DFT results

We ran DFT-HSE06 on LiCaRuGa3 (R3m, No. 160) and found that its DOS within ~0.2 eV of EF is 0.459 states/eV per atom, its shear modulus (VRH average) is 35.87 GPa, its modulus of elasticity (Hill average) is 94.15 GPa, its elastic modulus C11 is 128.6 GPa, its elastic modulus C12 is 51.03 GPa and its elastic modulus C13 is 55.43 GPa.
We ran DD-r2SCANH on InGaTe3 (Cmc21, No. 36) and found that its calculated E_gap is 1.20 eV.
We ran LAK on Sn5Ge2Si3 (R3m, No. 160) and found that its DOS within ~0.2 eV of EF is 0.104 states/eV per atom.
We ran DFT-PBEsol on Hf4ZnGaO2 (P-6m2) and found that its formation energy per atom is -1.29 eV per atom.
We ran PET-MAD-S 1.6 (machine-learned potential) on AgAuCdGeTe4 (I-4, No. 82) and found that its formation energy per atom is -0.19 eV per atom.
When YNiLiSi2 (I-4m2, No. 119) is calculated with mBEEF, the formation energy per atom is -0.64 eV per atom.
When Sr3PbO4 (Pm-3m) is calculated with SevenNet-0 (machine-learned potential), the mean atomic volume is 17.8 A^3/atom.
When NaBaTeF (P4/nmm, No. 129) is calculated with optB88-vdW (remark: doubtful), the directionally averaged hole effective mass (harmonic mean) is 0.756 m_0.
We ran DFT (LDA) on K2Rb2SeSO6 (P3m1, No. 156) and found that its mean high-frequency relative permittivity is 2.606, its isotropically averaged refractive index n(λ → ∞) is 1.614 and its double refraction (ne − no) is -0.034.
We ran DFT-HSE06 on Al4AuCu (I422, No. 97) (on the lattice of Mg4AuCu) and found that its calculated E_gap is 0.00 eV.
We ran MACE-MPA-0 (machine-learned potential) on SrFeIrP2 (I-4m2, No. 119) and found that its elastic modulus C44 is 19.23 GPa, its VRH Poisson's ratio is 0.327, its polycrystalline longitudinal elastic wave velocity vl is 4.168 km/s, its transverse sound velocity vt of the polycrystalline aggregate is 2.112 km/s and its Debye temperature from elastic constants is 269.4 K.
We ran r2SCAN+D3(BJ) on LiHgI3 (C2/m) and found that its formation energy per atom is -0.96 eV per atom.
When TaNb2Mo5 (I4/mmm) (-1% biaxial strain in the (001) plane) is calculated with DFT-HSE06, the calculated E_gap is 0.00 eV.
When ZrSi3C4 (R3m, No. 160) is calculated with DFT-r2SCAN, the directionally averaged hole effective mass (harmonic mean) is 0.713 m_0.
When LiScSe2 (R-3m, No. 166) is calculated with DFT-PBEsol, the elastic modulus C13 is 25.05 GPa, the elastic modulus C33 is 77.87 GPa, the elastic modulus C44 is 26.77 GPa, the VRH Poisson's ratio is 0.230, the polycrystalline longitudinal elastic wave velocity vl is 4.646 km/s and the transverse sound velocity vt of the polycrystalline aggregate is 2.750 km/s.
When SrBeSbH (P3m1, No. 156) is calculated with DFT (LDA), the directionally averaged hole effective mass (harmonic mean) is 1.390 m_0.
When CaScNi2As2 (P-3m1, No. 164) is calculated with DFT-PBEsol, the formation energy per atom is -0.92 eV per atom.
We ran DFT-r2SCAN on VCrB2 (Amm2) (at 5 GPa) (remark: without LO-TO splitting) and found that its highest-frequency Γ mode without LO–TO splitting is 826 cm-1.
When CaSn4Se3S2 (Cm) is calculated with DFT-PBEsol (remark: without LO-TO splitting), the highest-frequency Γ mode without LO–TO splitting is 212 cm-1.
When Ag3AsSe4 (P-43m) is calculated with HISS (remark: doubtful), the calculated E_gap is 0.80 eV.
When Ba2CoIn (R3m, No. 160) is calculated with PET-OMat-S (machine-learned potential), the lowest ω_opt(Γ) (< 0 if imaginary) is 45.86 cm-1.
We ran DFT-r2SCAN on Ca3N2 (tricalcium dinitride) (P63/mmc, No. 194) and found that its static relative permittivity is 18.2.
We ran Stillinger-Weber (force field) on CdZn3Se2Te2 (R3m, No. 160) (+2.25% uniaxial strain along [11-20]) and found that its lowest ω_opt(Γ) (< 0 if imaginary) is 43.98 cm-1.
We ran DFT-PBEsol on CsYIn2I4Br2 (P1) (+2% uniaxial strain along [001], other dimensions held) and found that its ⟨dNN⟩ is 3.048 Å, its minimum first-shell distance around In is 3.262 Å and its longest In–neighbour distance in the first coordination sphere is 3.466 Å.
When MgGeP2O8 (C2/m, No. 12) (+2% uniaxial strain along [001]) is calculated with r2SCAN+D3(BJ), the lowest ω_opt(Γ) (< 0 if imaginary) is 149.9 cm-1, the mean high-frequency relative permittivity is 2.899 and the isotropically averaged refractive index n(λ → ∞) is 1.703.
When V2In (I4/mmm) (-3% biaxial strain in the (001) plane) is calculated with PBEsol+DMFT, the calculated E_gap is 0.00 eV.
When ZrTiGe2O8 (Immm) is calculated with PET-OMat-S (machine-learned potential), the mean atomic volume is 10.9 A^3/atom.
We ran PBEsol+DMFT on La4RuAu (Cmmm, No. 65) and found that its maximum long-time d-shell magnetic moment in the paramagnetic phase is 0.059 μB, its largest instantaneous d-shell magnetic moment is 1.460 μB and its quasiparticle mass enhancement 1/Z is 1.007.
We ran DFT-PBEsol on Mg2Hf3Cu (P4/mmm, No. 123) and found that its DOS within ~0.2 eV of EF is 1.067 states/eV per atom, its elastic modulus C11 is 94.34 GPa, its elastic modulus C12 is 94.10 GPa, its elastic modulus C13 is 69.30 GPa, its elastic modulus C33 is 109.0 GPa and its elastic modulus C44 is 59.49 GPa.
When La2Ni8AlSi (Immm) is calculated with PBEsol+DMFT, the maximum long-time d-shell magnetic moment in the paramagnetic phase is 0.065 μB, the largest instantaneous d-shell magnetic moment is 1.009 μB and the quasiparticle mass enhancement 1/Z is 1.326.
When BaHN (Pnma, No. 62) is calculated with DFT-HSE06, the calculated smallest direct gap is 2.473 eV.
We ran DFT-r2SCAN on MgGa2SiAs4 (I-42m, No. 121) and found that its lowest ω_opt(Γ) (< 0 if imaginary) is 83.10 cm-1.